Calculated properties

## Fe2Ni(001) (Cmcm)
r²SCAN results
surface formation energy: 2.46 J/m²

## ScRh4In3(116) (I4/mmm)
r²SCAN results
surface formation energy: 1.55 J/m²

## Zr3Si (P42/n), (120) surface
r²SCAN results
surface formation energy: 1.86 J/m²

## Hg3Cd8MoTe12(111) (P1)
r2SCAN+rVV10 results
surface formation energy: 0.35 J/m²

## Sr3Al2O6 (I4/mmm), (001) surface
r²SCAN results
surface formation energy: 0.70 J/m²

## Sc3CrO6(21-31) (R-3)
r2SCAN+U results
remark: may be polar
surface formation energy: 1.56 J/m²

## La16CuSi11(112) (P-4)
r²SCAN results
surface formation energy: 0.95 J/m²

## Sr2NiGe3(10-11) (P6/mmm), no spin
r²SCAN results
surface formation energy: 1.00 J/m²

## LaRhIn (P-62m), (11-20) surface
r²SCAN results
surface formation energy: 1.07 J/m²

## V5GaC2(012) (Immm)
r²SCAN results
surface formation energy: 2.73 J/m²

## La2Pt2O7(211) (Fd-3m)
r²SCAN results
surface formation energy: 1.59 J/m²

## Hf3Sn(100) (I4/mmm)
r²SCAN results
surface formation energy: 1.70 J/m²

## Pd8Au2Al(112) (C2/m)
r²SCAN results
surface formation energy: 1.40 J/m²

## Zr3AlC(011) (Cmcm)
r²SCAN results
surface formation energy: 1.85 J/m²

## Hf5NiPb3(0001) (P63/mcm), no spin
r2SCAN+rVV10 results
surface formation energy: 1.59 J/m²

## CdInF5 (C2/c), (11-2) surface
r²SCAN results
surface formation energy: 0.39 J/m²

## Ta3MnFe8(10-13) (P3m1)
r²SCAN results
surface formation energy: 2.76 J/m²

## Na7LiSr8Mn8H48 (Cm), (100) surface
r²SCAN results
surface formation energy: 0.40 J/m²

## NdRh3Sb2(100) (C2/m)
r²SCAN results
surface formation energy: 1.14 J/m²

## Cs2AsCl5 (I4mm), (112) surface
r2SCAN+rVV10 results
surface formation energy: 0.18 J/m²

## CaPd5As2(110) (Immm)
r²SCAN results
surface formation energy: 0.96 J/m²

## La2Rh3Cu(11-23) (R-3m)
r²SCAN results
surface formation energy: 1.31 J/m²

## ordered GeSe0.5S0.5(013) (Pmc21)
r2SCAN+D4 results
surface formation energy: 0.34 J/m²

## Nd5Pd2Bi(102) (I4/mcm)
r²SCAN results
surface formation energy: 0.91 J/m²